According to vdW-DF-cx, a thin film exposing the (001) face of Mg2Sc2Zr (approximately 11 Å thick, indexed in the ordered unit cell, with Ag on the outermost Mg sites) has a calculated band gap of 0.00 eV.

According to HSE06, Ba3Ge4(010) (space group Immm, orthorhombic) (film 5.0 angstroms in thickness) has a calculated band gap of 0.00 eV.

At the PBEsol level, the (100) surface of CaRuGa2 (space group Pnma) (11.0 Å film) shows a calculated band gap of 0.00 eV.

At the HSE06 level, CaZnGa3(100) (space group I-4m2, tetragonal) (film 4.2 angstroms in thickness) shows a calculated band gap of 0.00 eV.